| crystal | symmetry | case | experiment | method | remark | result |
|---|---|---|---|---|---|---|
| monoclinic TaNbC2 | C2 | - | - | DFT-PBE | - | heat of formation -0.1 eV per atom |
| tetragonal lanthanum carbide(0 0 1) surface | I4/mmm | 6.6 Å thick layer | - | PBE+D3 | - | density of states within about 0.2 eV of the Fermi energy 0.327 states/eV per atom |
| MnP-type nickel monosilicide(0 0 1) surface | Pnma | 8.4 Å thick layer | - | DFT-r2SCAN | doubtful: it includes the strain energy of another functional's geometry | γ_surf 2.0 J m-2 |
| chalcopyrite AISe(1 1 0) surface | - | 10.9 Å thick layer | - | DFT-PBEsol | - | E_vac − E_VBM 5.6 eV |
| orthorhombic CdB4Sn | Pmmm | point defect Li_{Cd}, 1 out of 4 | - | DFT-PBEsol | - | substitutional energy -1.7 eV |
| yttrium monoaluminate | - | thin film exposing the (11-20) face, ~8 Å thick, indexed on the ordered crystal's axes | - | DFT-PBEsol | - | E_vac − E_VBM 6.5 eV |
| NaLiTaNbS6 | R3 | - | - | DFT (LDA) | doubtful: it includes the strain energy of another functional's geometry | heat of formation -1.1 eV per atom |
| rhombohedral BiSbSTe2 | R3m | - | - | PBE+D3(BJ) | - | a 4.197 Å; length of lattice vector c 29.06 Å; crystal density 6.944 g cm⁻³; mean nearest-neighbour distance 2.965 Å; average spacing between adjacent layers 9.688 Å |
| perovskite potassium trifluoromagnesate | Pm-3m | - | - | DFT-PBEsol | - | effective mass of electrons 0.51 mₑ |
| low quartz (silicon(IV) oxide) | - | (0001) face, 9.2 Å thick layer | SiO2 (quartz, P3121): mean surface energy 0.78 J/m² (powder) | DFT-PBE | - | γ_surf 2.2 J m-2 |
| triclinic HfWO4(1 0 0) surface | P-1 | 5.0 Å thick layer | - | DFT-PBE | - | computed band-gap energy 0.4 eV |
| AlB2-type MgB2 | P6/mmm | Ga substituting for Mg, 1 in 8 | - | DFT-r2SCAN | doubtful: it includes the strain energy of another functional's geometry | substitutional energy 1.5 eV |
| monoclinic sodium sulfhydrate | P21/m | neutral point defect V_{Na}, 36-atom supercell | - | WC | doubtful: the moment doesn't fit the electron count, so bands are partly filled on this k-mesh | total magnetic moment per cell 0.611 μB; highest spin magnetic moment among all atomic sites 0.083 μB |
| MnFeSe2 | P-3m1 | - | - | DFT-PBE | - | average volume per atom 17 A^3/atom |
| Na2NBr | P-6m2 | C substituting for N, 1 in 8 | - | DFT-r2SCAN | - | density of states within about 0.4 eV of the Fermi energy 0.274 states/eV per atom |
| monoclinic Sc2AlIn3N6 | P2/m | - | - | DFT-PBEsol | - | effective mass of electrons 0.14 mₑ |
| tetragonal Fe6PtPd | P4/mmm | neutral point defect V_{Fe} (site 2 of 2), 32-atom supercell | - | DFT-PBEsol | - | density of states within about 0.4 eV of the Fermi energy 1.118 states/eV per atom; degree of spin polarisation around EF -42.31 %; total magnetic moment per cell 64.09 μB; highest spin magnetic moment among all atomic sites 2.730 μB |
| orthorhombic In5P2Sb3(1 0 0) surface | Imm2 | 8.9 Å thick layer | - | DFT (LDA) | doubtful: it includes the strain energy of another functional's geometry | γ_surf 0.6 J m-2 |
| InI | Cmcm | (100) surface, 4.7 Å film | - | DFT (LDA) | - | electron affinity χ 3.7 eV |
| tetragonal Pt5Au3 | I4/mmm | point defect Pd_{Au} (next to 4 Au and 8 Pt), 1 out of 12 | - | PET-OMat-S (machine-learned potential) | - | substitutional energy -0.2 eV |
| hexagonal SnGe3 | P63mc | neutral point defect V_{Ge} (next to 1 Ge and 3 Sn), Ge-rich case, periodic cell with 32 atoms | - | DFT-PBEsol | - | formation energy 1.4 eV |
| ε-cobalt monosilicide | - | neutral point defect V_{Co}, Co-rich case, periodic cell with 32 atoms | - | MACE-MPA-0 (machine-learned potential) | - | formation energy 1.5 eV |
| Ti2SiGe | Pmn21 | - | - | DFT-r2SCAN | - | density of states within about 0.2 eV of the Fermi energy 0.282 states/eV per atom |
| HfSnGe2O8 | I-4m2 | - | - | MACE-MPA-0 (machine-learned potential) | - | C44 66.96 GPa; maximum phonon frequency at Γ (simulation cell) 863.8 1/cm; ν_VRH 0.327; longitudinal sound velocity vl (polycrystalline) 6.609 km s⁻¹; polycrystalline shear wave velocity 3.349 km s⁻¹; Debye temperature (elastic) 490.1 K |
| AlGa3N4 | Cm | - | Al0.25Ga0.75N (alloy): optical gap 4.2 eV (film, nanostructure, 10 K, approximate absorption edge, waveguide layer in GaN quantum dot heterostructure, photoluminescence excitation) | DFT-PBEsol | - | computed band-gap energy 2.4 eV |
| In2SSe2 | Cm | - | - | PBE+D3(BJ) | - | a 19.80 Å; b-axis lattice constant 3.883 Å; length of lattice vector c 6.907 Å; crystal density 5.585 g cm⁻³; mean nearest-neighbour distance 2.587 Å; interaxial angle β in the conventional cell 110.0 degrees |
| VMn | Pm-3m | (110) surface, 6.0 Å film | - | DFT-PBE | doubtful: it includes the strain energy of another functional's geometry | γ_surf 3.3 J m-2 |
| chalcopyrite MgSnAs2 | I-42d | (110) surface, 10.8 Å film | - | PBE+D3 | - | computed lowest direct band-gap energy E_dir 0.987 eV |
| vacancy-ordered double perovskite cesium hexaiodoplatinate(IV) | - | (1 1 1) face, 19.5 Å thick layer | - | HSE06@PBE | - | electron affinity χ 4.6 eV |
| HfSnSi2O8 | I-4m2 | Al substituting for Si (site 2 of 2), 1 in 6 | - | PET-OMat-S (machine-learned potential) | - | substitutional energy 2.2 eV |
| ZrNiGe2 | Pmn21 | (100) surface, 5.9 Å film | - | DFT-r2SCAN | doubtful: it includes the strain energy of another functional's geometry | γ_surf 1.3 J m-2 |
| tetragonal NbNiAl2(1 0 0) surface | I-4m2 | 5.7 Å thick layer | - | DFT-PBEsol | - | mean nearest-neighbour distance 2.587 Å; height difference between the highest and lowest nuclei in the film 3.962 Å; shortest interatomic distance d_min 2.540 Å |